Computed values

DFT (LDA) predicts that L10 AuCu [P4/mmm] has a lowest optical phonon frequency at Γ (imaginary shown as negative) of 150.6 1/cm. PET-OMat-S (machine-learned potential) gives GaAl2N2Sb [#119] a lowest optical phonon frequency at Γ (imaginary shown as negative) of 20.43 1/cm. DFT-HSE06 predicts that CsSrH2F [#123] (at a pressure of 1 GPa) has a lowest optical phonon frequency at Γ (imaginary shown as negative) of 48.02 1/cm. DFT-PBEsol predicts that Lu2BiSbO6 [R3] (+1% biaxial strain in the (0001) plane) has a lowest optical phonon frequency at Γ (imaginary shown as negative) of 64.48 1/cm, a mean clamped-ion dielectric constant of 4.942, a direction-averaged n(0) of 2.223 and a n_e − n_o of -0.059. CHGNet 0.3.0 (machine-learned potential) gives antiperovskite Ca3SnO (uniaxially strained by -4.5% along [111]) a lowest optical phonon frequency at Γ (imaginary shown as negative) of -185.3 1/cm. DFT-PBEsol gives HgCuSe2 [#156] a lowest optical phonon frequency at Γ (imaginary shown as negative) of 16.41 1/cm. DFT-r2SCAN predicts that tetragonal YNbO4 (+2.4% (001) biaxial strain, out-of-plane dimension fixed) has a lowest optical phonon frequency at Γ (imaginary shown as negative) of 119.0 1/cm, a mean clamped-ion dielectric constant of 4.339, a direction-averaged n(0) of 2.083 and a n_e − n_o of -0.077. MACE-MPA-0 (machine-learned potential) predicts that Fe2Pt3 [#139] (in the Fe2Ni3 lattice) has a lowest optical phonon frequency at Γ (imaginary shown as negative) of 112.0 1/cm. DFT-r2SCAN predicts that BaTiF6 [R-3m] has a lowest optical phonon frequency at Γ (imaginary shown as negative) of -38.36 1/cm, a mean clamped-ion dielectric constant of 2.530, a direction-averaged n(0) of 1.591 and a n_e − n_o of 0.043. HSE06+D3 predicts that Bi2OS2 [#129] (biaxially strained by +3% in the (110) plane) has a lowest optical phonon frequency at Γ (imaginary shown as negative) of -116.2 1/cm. DFT-r2SCAN gives KAu2SbSe4 [#121] (in the KAg2SbSe4 lattice) a lowest optical phonon frequency at Γ (imaginary shown as negative) of -59.18 1/cm. r²SCAN+D4 gives MgZn2F6 [P-31m] a lowest optical phonon frequency at Γ (imaginary shown as negative) of 78.88 1/cm, a mean clamped-ion dielectric constant of 2.265, a direction-averaged n(0) of 1.505 and a n_e − n_o of -0.042.